Q: What does r2SCAN give for an In atom (bonded to 5 O; to 6 O without the defect; 2.28 Å from the defect) at an O vacancy with one H 2.6 Å away (charge -1; as H on metal; the missing O was bonded to 3 In and 1 Zn; the metals nearest to the vacant site are In at 1.8 Å, Zn at 2.3 Å, In at 2.3 Å, In at 2.6 Å and Zn at 2.8 Å) in amorphous In-Ga-Zn oxide (In:Ga:Zn = 2:1:3) (remark: such values missed their lab check, which had only other elements; a learned potential made the glass; it may ionize in a larger cell; metals trap two of the electrons, and in HSE06 such forms are almost never as stable as charge +1; the sign means little, as η is near 1)?
A: The quadrupole coupling C_Q of ¹¹⁵In is 125 MHz and the field-gradient asymmetry η is 0.92.

Task: estimate the LAK on r²SCAN geometries result for an In atom (bonded to 6 O; 3.85 Å from the defect) at an O vacancy (charge +2; the missing O was bonded to 4 In; nearest metals In at 2.3 Å, In at 2.5 Å, In at 2.5 Å, In at 3.1 Å and In at 3.6 Å) in amorphous InGaZnO_x (In/Ga/Zn molar ratio 10/1/1) (remark: such values missed their lab check, which had only other elements; a learned potential made the glass).
Answer: quadrupole coupling C_Q of ¹¹⁵In 93 MHz